Relaxed structures from a DFT study of an O vacancy near the interface of amorphous ZrO2 on amorphous Al2O3

They can include metastable forms and reference structures, such as a clean host or a free molecule. Learned potentials proposed many of the starting structures, and made any amorphous part.

A reaction's end (Al52H2O157Zr40, charge +2), relaxed in HSE06:
251
Lattice="11 0 0 0 11 0 0 0 23.5601" pbc="T T T"
Al 3.3 7.108 0.006
O 0.723 4.492 0.144
Zr 0.039 6.531 0.159
Zr 4.614 2.257 0.406
Zr 1.131 9.439 0.361
O 9.632 3.089 0.501
O 3.733 5.38 0.511
O 7.199 7.288 0.497
O 2.328 0.131 0.56
Zr 8.125 1.867 0.786
Zr 4.506 9.946 0.937
Zr 8.099 8.916 1.048
O 10.125 8.264 1.124
O 1.723 7.543 1.193
O 4.407 7.735 1.339
O 8.562 0.011 1.488
O 7.421 4.966 1.474
O 0.898 1.903 1.667
O 6.321 9.778 1.729
Zr 5.305 5.725 1.859
O 4.353 1.098 1.994
O 4.997 3.674 2.009
O 10.243 5.787 2.08
Zr 0.073 3.761 2.158
O 0.865 9.751 2.419
O 3.42 9.867 2.613
Zr 2.145 0.561 2.723
O 7.008 1.747 2.676
O 1.605 4.315 3.147
Zr 2.967 7.923 3.069
Zr 10.677 8.018 3.129
Zr 8.372 5.292 3.183
O 8.468 8.994 3.164
O 3.919 6.152 3.333
Zr 7.402 10.86 3.28
O 6.688 6.608 3.361
O 9.484 3.504 3.495
Zr 5.099 2.407 3.61
O 1.301 7.049 3.779
O 3.275 1.604 4.116
O 9.299 6.87 4.336
O 7.103 4.144 4.364
O 0.989 0.813 4.455
O 8.824 0.545 4.578
O 6.224 9.748 4.604
O 4.398 3.974 4.676
Zr 2.607 5.139 4.655
Zr 7.369 7.987 4.699
O 3.436 8.477 4.97
O 10.805 8.989 4.96
Zr 8.32 2.562 5.088
O 6.316 1.761 5.278
Zr 10.564 10.904 5.512
O 1.845 3.497 5.693
Zr 2.327 1.508 6.002
Zr 5.763 4.608 6.053
O 1.38 6.023 6.147
O 7.247 6.271 6.103
Zr 4.61 9.524 6.074
O 8.529 8.743 6.178
O 4.1 0.484 6.277
O 10.052 2.101 6.29
Zr 10.513 7.237 6.258
H 6.023 8.162 6.314
O 9.999 5.213 6.361
O 4.001 5.879 6.455
O 7.654 3.519 6.769
H 6.74 6.786 6.755
O 1.296 10.937 6.799
Zr 0.639 4.186 7.168
O 4.776 3.252 7.254
Zr 5.707 1.419 7.46
O 0.947 8.148 7.453
O 9.91 10.552 7.517
O 7.792 0.896 7.657
Zr 2.725 6.901 7.657
Zr 7.888 9.841 7.692
Zr 8.433 5.161 7.788
O 5.864 10.274 7.77
O 1.497 2.381 7.928
O 3.707 8.753 7.87
O 9.412 7.092 7.985
O 6.335 5.27 8.082
Zr 9.604 1.675 8.281
O 9.964 3.777 8.498
O 1.512 5.424 8.531
Zr 0.718 9.896 8.508
O 3.956 0.944 8.828
Zr 5.017 4.196 9.127
O 6.111 2.405 9.248
O 10.988 0.724 9.53
O 4.037 6.046 9.475
O 8.362 9.294 9.511
Zr 4.293 10 9.522
Zr 2.255 1.771 9.768
O 3.151 3.631 9.831
O 8.491 5.516 9.78
O 2.189 10.407 9.806
Zr 9.476 7.402 10.057
O 5.757 8.49 10.137
O 0.013 8.758 10.079
O 8.955 2.161 10.151
O 2.219 7.42 10.253
Zr 2.076 5.37 10.504
O 5.845 10.95 10.575
O 0.771 3.765 10.684
Zr 9.595 4.026 10.733
O 5.584 4.009 11.124
Zr 4.482 7.25 11.098
Zr 5.653 1.858 11.159
O 10.647 6.086 11.16
Zr 7.238 9.62 11.236
O 3.735 1.554 11.419
O 3.664 9.098 11.414
Zr 10.181 0.835 11.509
Zr 1.553 8.941 11.598
O 1.312 1.45 11.713
O 8.417 7.894 11.663
O 8.192 0.328 11.948
O 8.249 4.418 12.234
O 3.222 5.945 12.195
O 6.17 6.547 12.207
O 10.195 2.695 12.315
Al 6.527 4.812 12.323
O 10.966 10.119 12.315
Al 0.901 3.169 12.382
Al 2.755 1.213 12.896
Al 10.781 6.28 12.948
O 6.475 2.102 12.975
O 1.133 7.47 13.037
O 0.69 4.777 13.236
Al 7.522 7.349 13.166
O 6.883 9.107 13.179
O 2.12 10.474 13.399
O 2.227 2.878 13.545
Al 8.104 1.328 13.562
O 9.098 6.322 13.716
O 4.263 0.635 13.806
Al 2.763 6.59 13.828
O 9.81 0.73 13.86
O 6.61 4.634 14.083
O 3.563 8.196 14.135
Al 0.326 10.677 14.09
Al 8.396 4.545 14.189
Al 5.615 1.525 14.442
Al 3.584 10.021 14.439
O 8.635 2.808 14.493
O 7.017 0.453 14.746
O 4.381 5.875 14.664
Al 1.515 4.074 14.855
O 6.771 7.333 14.923
Al 6.837 9.685 14.867
O 0.84 1.194 15.091
Al 10.212 2.115 15.109
Al 4.901 7.543 15.202
Al 5.384 4.621 15.331
O 1.948 5.821 15.255
O 10.811 9.632 15.408
O 10.815 3.828 15.497
O 5.168 9.494 15.465
O 5.205 2.821 15.582
O 8.223 9.172 15.833
O 3.066 10.811 15.95
O 8.418 5.207 15.993
Al 8.202 7.306 16.103
Al 2.177 1.335 16.229
O 2.378 3.184 16.173
O 9.973 7.071 16.394
O 9.617 1.207 16.511
Al 10.228 5.181 16.624
Al 9.312 10.41 16.556
Al 0.045 8.446 16.693
O 4.32 7.35 16.862
Al 2.242 6.238 16.998
O 5.838 4.888 17.077
Al 4.339 10.31 17.181
Al 5.489 2.414 17.348
O 1.613 7.906 17.34
O 5.285 0.741 17.466
Al 7.624 4.664 17.528
O 0.706 5.483 17.543
O 7.231 2.854 17.554
O 7.351 7.158 17.688
Al 8.486 1.649 17.757
O 10.339 9.683 17.824
O 8.014 10.966 17.829
O 2.457 1.539 17.936
Al 2.51 3.379 17.963
Al 5.611 7.629 18.003
O 9.567 4.378 18.13
O 3.171 5.173 18.082
O 5.527 9.35 18.207
O 2.958 10.063 18.383
O 4.375 3.161 18.594
Al 4.878 4.983 18.633
Al 2.115 8.65 18.869
Al 6.876 10.23 18.907
O 1.15 3.53 19.144
Al 0.134 5.026 19.218
O 9.095 2.058 19.33
O 7.597 5.12 19.273
Al 2.661 0.494 19.432
O 5.31 6.586 19.366
Al 10.677 10.368 19.42
Al 7.988 6.957 19.475
O 0.837 0.62 19.744
O 9.706 6.871 19.703
O 7.614 8.831 19.729
Al 8.793 3.834 19.781
O 0.671 8.982 19.856
O 3.036 7.905 20.145
O 1.098 6.233 20.157
O 6.682 0.41 20.298
Al 0.98 2.289 20.385
O 5.32 4.426 20.437
O 2.729 1.972 20.477
Al 3.95 3.198 20.549
Al 10.997 7.548 20.616
O 9.433 10.792 20.573
Al 8.236 1.282 20.72
O 10.242 4.219 20.74
O 3.751 10.617 20.738
Al 2.673 6.291 20.965
O 7.813 3.043 21.073
Al 5.693 6.078 21.152
O 7.256 6.951 21.231
O 2.96 4.511 21.313
Al 3.951 8.87 21.349
Al 5.25 0.292 21.437
Al 7.224 8.697 21.438
O 5.034 2.229 21.597
Al 6.337 3.474 21.819
O 5.636 9.357 21.772
O 4.298 6.944 21.915
O 0.432 2.389 22.097
O 0.062 8.062 22.339
Al 9.527 10.652 22.309
O 8.459 1.026 22.509
Al 10.341 3.843 22.535
O 6.327 5.077 22.58
O 1.929 6.32 22.626
O 8.397 9.326 22.617
O 9.422 5.506 22.925
O 3.095 8.924 23.008
Al 2.469 4.529 23.071
O 0.044 10.938 23.11
O 5.097 0.382 23.221
O 2.745 2.763 23.426
Al 7.727 5.747 23.407
Al 1.263 1.514 23.476
O 6.549 2.714 23.503

A reaction's end (Al52H2O157Zr40, charge +2), relaxed in HSE06:
251
Lattice="11 0 0 0 11 0 0 0 23.5601" pbc="T T T"
Al 3.274 7.107 0.012
O 0.718 4.479 0.132
Zr 0.024 6.517 0.156
Zr 4.627 2.264 0.42
Zr 1.131 9.436 0.363
O 9.638 3.057 0.506
O 3.713 5.389 0.516
O 7.133 7.286 0.501
O 2.347 0.123 0.557
Zr 8.13 1.823 0.814
Zr 4.492 9.944 0.939
O 10.091 8.235 1.133
Zr 8.07 8.908 1.101
O 1.699 7.537 1.203
O 4.388 7.755 1.328
O 7.453 4.958 1.425
O 8.515 10.967 1.539
O 0.917 1.896 1.659
Zr 5.334 5.755 1.815
O 6.275 9.757 1.825
O 4.34 1.128 2.01
O 5.024 3.701 1.987
Zr 0.074 3.746 2.147
O 10.239 5.737 2.056
O 0.876 9.744 2.415
O 3.433 9.886 2.633
Zr 2.18 0.591 2.726
O 6.993 1.691 2.674
O 1.618 4.319 3.124
Zr 8.361 5.231 3.143
Zr 2.974 7.941 3.087
Zr 10.701 8.025 3.115
O 8.457 8.976 3.188
O 3.938 6.184 3.323
O 6.704 6.564 3.304
Zr 7.319 10.815 3.375
O 9.476 3.462 3.476
Zr 5.139 2.477 3.62
O 1.313 7.041 3.79
O 3.283 1.664 4.119
O 7.023 4.031 4.267
O 9.358 6.843 4.293
O 0.996 0.823 4.439
O 8.831 0.497 4.548
Zr 2.611 5.149 4.62
O 4.399 4.024 4.689
Zr 7.493 7.833 4.716
O 6.216 9.502 4.824
O 3.395 8.515 4.994
O 10.817 8.989 4.955
Zr 8.291 2.52 5.056
O 6.351 1.578 5.206
Zr 10.565 10.913 5.506
O 1.815 3.531 5.675
Zr 2.29 1.556 5.973
Zr 5.795 4.785 6.034
O 7.262 6.27 6.002
Zr 4.528 9.611 6.107
O 1.432 6.047 6.165
Zr 10.608 7.247 6.242
O 8.528 8.767 6.192
O 4.054 0.505 6.259
O 10.048 2.06 6.251
O 10.046 5.241 6.326
O 4.052 5.97 6.465
O 7.675 3.544 6.695
O 1.305 10.956 6.79
O 4.826 3.27 7.207
Zr 0.649 4.223 7.18
Zr 5.718 1.446 7.453
O 1.014 8.184 7.452
O 9.925 10.569 7.517
O 7.794 0.919 7.661
Zr 8.414 5.249 7.69
Zr 2.751 6.926 7.684
H 6.828 7.706 7.723
Zr 7.914 9.851 7.702
O 5.875 10.264 7.702
O 1.506 2.406 7.914
O 3.748 8.778 7.89
O 9.502 7.125 7.961
O 6.358 5.251 8.071
Zr 9.607 1.704 8.256
H 6.534 7.953 8.378
O 9.96 3.798 8.455
O 1.527 5.453 8.543
Zr 0.723 9.926 8.505
O 3.979 0.956 8.81
Zr 5.033 4.193 9.09
O 6.122 2.413 9.237
O 0.004 0.761 9.517
O 4.062 6.052 9.475
O 8.406 9.335 9.539
Zr 4.301 10.036 9.553
O 8.509 5.557 9.715
Zr 2.25 1.784 9.758
O 3.162 3.634 9.823
O 2.199 10.438 9.802
Zr 9.492 7.414 10.04
O 8.959 2.18 10.132
O 0.046 8.765 10.072
O 5.762 8.515 10.153
O 2.259 7.428 10.263
Zr 2.098 5.366 10.507
O 5.877 10.972 10.553
O 0.777 3.777 10.666
Zr 9.585 4.053 10.687
O 5.587 4.015 11.108
Zr 4.473 7.266 11.103
Zr 5.657 1.878 11.155
O 10.648 6.096 11.151
Zr 7.266 9.637 11.243
O 3.741 1.536 11.408
O 3.668 9.127 11.423
Zr 10.182 0.863 11.492
Zr 1.552 8.957 11.603
O 1.314 1.466 11.704
O 8.422 7.896 11.655
O 8.198 0.353 11.948
O 8.246 4.438 12.197
O 3.233 5.948 12.203
O 6.166 6.563 12.202
O 10.189 2.72 12.289
Al 6.526 4.828 12.304
O 10.962 10.136 12.304
Al 0.894 3.184 12.371
Al 2.754 1.221 12.89
Al 10.785 6.285 12.937
O 6.468 2.107 12.975
O 1.136 7.478 13.032
O 0.697 4.787 13.23
Al 7.527 7.355 13.162
O 6.904 9.117 13.183
O 2.116 10.482 13.392
O 2.222 2.882 13.537
Al 8.105 1.344 13.557
O 9.105 6.321 13.709
O 4.253 0.647 13.819
Al 2.771 6.593 13.834
O 9.816 0.751 13.852
O 6.618 4.652 14.065
O 3.564 8.202 14.138
Al 0.32 10.689 14.084
Al 8.401 4.559 14.172
Al 5.614 1.531 14.449
Al 3.579 10.026 14.438
O 8.639 2.825 14.481
O 7.024 0.464 14.743
O 4.387 5.889 14.673
Al 1.519 4.069 14.852
O 6.779 7.336 14.924
Al 6.845 9.696 14.869
O 0.836 1.196 15.1
Al 10.21 2.12 15.114
Al 4.909 7.556 15.209
Al 5.403 4.639 15.325
O 1.952 5.818 15.256
O 10.806 9.637 15.402
O 10.82 3.829 15.497
O 5.174 9.502 15.46
O 5.215 2.847 15.567
O 8.222 9.176 15.843
O 8.419 5.209 15.992
O 3.047 10.788 15.953
Al 8.203 7.309 16.111
Al 2.179 1.324 16.233
O 2.382 3.177 16.172
O 9.977 7.073 16.39
O 9.596 1.206 16.508
Al 10.226 5.178 16.622
Al 9.315 10.408 16.562
Al 0.05 8.449 16.684
O 4.346 7.37 16.873
Al 2.229 6.229 17
O 5.849 4.89 17.079
Al 4.348 10.306 17.172
Al 5.487 2.429 17.33
O 1.617 7.904 17.333
O 5.27 0.759 17.391
Al 7.634 4.655 17.532
O 0.699 5.48 17.547
O 7.231 2.848 17.56
O 7.365 7.161 17.703
Al 8.475 1.635 17.769
O 10.351 9.684 17.823
O 2.456 1.531 17.939
O 8.023 10.946 17.858
Al 2.519 3.371 17.963
Al 5.628 7.642 18.019
O 9.564 4.366 18.128
O 3.176 5.178 18.08
O 5.549 9.367 18.218
O 2.975 10.057 18.39
O 4.375 3.161 18.587
Al 4.884 4.986 18.631
Al 2.122 8.645 18.864
Al 6.908 10.197 18.951
O 1.158 3.526 19.143
Al 0.135 5.016 19.222
O 9.093 2.04 19.341
O 7.602 5.106 19.282
Al 2.667 0.487 19.436
O 5.333 6.586 19.379
Al 10.684 10.36 19.425
Al 7.985 6.931 19.498
O 9.703 6.858 19.719
O 0.842 0.612 19.751
Al 8.796 3.817 19.786
O 7.598 8.786 19.782
O 0.677 8.971 19.853
O 3.041 7.896 20.14
O 1.097 6.228 20.155
O 6.69 0.393 20.318
Al 0.986 2.285 20.386
O 5.327 4.415 20.432
O 2.737 1.967 20.477
Al 3.956 3.193 20.553
Al 10.998 7.543 20.62
O 9.434 10.763 20.583
Al 8.246 1.265 20.742
O 10.25 4.199 20.738
O 3.758 10.61 20.749
Al 2.667 6.287 20.967
O 7.827 3.032 21.092
Al 5.675 6.057 21.166
O 2.966 4.509 21.314
O 7.265 6.902 21.293
Al 3.945 8.861 21.354
Al 5.256 0.282 21.456
Al 7.213 8.656 21.496
O 5.038 2.218 21.603
Al 6.346 3.451 21.837
O 5.628 9.338 21.8
O 4.287 6.938 21.918
O 0.439 2.375 22.096
O 0.047 8.064 22.342
Al 9.527 10.612 22.321
O 8.466 0.993 22.528
Al 10.335 3.822 22.539
O 6.281 5.051 22.604
O 1.913 6.318 22.622
O 8.386 9.302 22.657
O 9.413 5.498 22.908
O 3.073 8.917 23.004
Al 2.468 4.525 23.072
O 0.041 10.928 23.121
O 5.122 0.375 23.242
Al 7.71 5.777 23.35
O 2.757 2.76 23.423
Al 1.28 1.509 23.472
O 6.57 2.683 23.51
